## HfGeSe in P4/nmm
r2SCAN meta-GGA results
states at the Fermi level per eV per atom of its element (Hf 5d): 0.22
states at the Fermi level per eV per atom of its element (Ge 4s): 0.013
states at the Fermi level per eV per atom of its element (Ge 4p): 0.054
states at the Fermi level per eV per atom of its element (Se 4p): 0.031

## CaGa2Sb2 in R-3m
r2SCAN+rVV10 results
band centre from the Fermi level (filled shells, Sb 5p): -3.21 eV

## K3NaTe4 in Immm
r2SCAN+rVV10 results
electron mass (along b): 0.091 m_e
electron mass (along a): 3.2 m_e

## Zn6AuAg2 in C2/m
r2SCAN meta-GGA results
field gradient Vzz (Ag): 6.94 ×10²¹ V/m²
field gradient's asymmetry (Ag): 0.52

## Pu2AgRb3Se6 in C2/m
r2SCAN+rVV10 results
electrons per atom (filled shells, Rb 4p): 6.0
band centre from the valence band top (filled shells, Rb 4p): -10.78 eV
electrons per atom (filled shells, Ag 4d): 9.9
band centre from the valence band top (filled shells, Ag 4d): -2.78 eV
electrons per atom (filled shells, Pu 6d): 2.4
electrons per atom (filled shells, Pu 5f): 5.1

## CdCoHo4 in F-43m
r2SCAN meta-GGA results
interband ε2 (0.5 eV): 75
interband ε2 (0.75 eV): 46
interband ε2 (1 eV): 38
interband ε2 (1.25 eV): 33
interband ε2 (1.5 eV): 26
interband ε2 (2 eV): 18

## Ru2AgZn9 in P4/mmm
r2SCAN meta-GGA results
nearest neighbours (Ru–Zn): 2.61 Å
nearest neighbours (Zn–Zn): 2.62 Å
nearest neighbours (Ag–Zn): 2.68 Å

## ScCoGe2 in Pbam
r2SCAN meta-GGA results
mean Bader charge (Sc): 1.51 e
mean Bader charge (Co): -0.26 e
mean Bader charge (Ge): -0.63 e

## Ga3ZnNi4Ca2 in P-4m2
r2SCAN meta-GGA results
volume: 16 Å³ per atom

## RhLa6Se5 in C2/m
r2SCAN+rVV10 results
mean interband ε2 from 800 to 2500 nm: 25

## Eu2Si5N8 in Pmn21
r2SCAN meta-GGA results
mean Bader basin volume (Eu): 19.1 Å³
mean Bader basin volume (Si): 3.2 Å³
mean Bader basin volume (N): 15.9 Å³

## In3Mg3Ba in Pmmn
r2SCAN meta-GGA results
permittivity at 633 nm (ε1): -4.4
permittivity at 633 nm (ε2): 34

## Ta2Ca3Na2O9 in R32
r2SCAN meta-GGA results
elastic constant (C11): 111 GPa
elastic constant (C12): 22.7 GPa
elastic constant (C13): 42.7 GPa
elastic constant (C33): 262 GPa
elastic constant (C44): 37.5 GPa
elastic constant (C14): -5.3 GPa

## Cu2SrGeSi in I4mm
r2SCAN meta-GGA results
mean interband ε2 from 800 to 2500 nm: 12

## ZrRhCu in Imm2
r2SCAN meta-GGA results
resistivity times mean free path along worst axis: 24.7 ×10⁻¹⁶ Ω m²

## Be2SnSiAs4 in I-4
r2SCAN meta-GGA results
mean Bader basin volume (Be): 2.7 Å³
mean Bader basin volume (Sn): 23.1 Å³
mean Bader basin volume (Si): 14.0 Å³
mean Bader basin volume (As): 30.5 Å³